Computed values

tetragonal Ti₅WRu₄ [P4/mmm] was studied in r2SCAN+SOC, where its calculated band gap equals 0.00 eV.

Within HSE06+D3(BJ), trigonal Nb₂V₂S₅Se₃ [P3m1] (at a pressure of 3 GPa) is found to have a calculated band gap of 0.00 eV.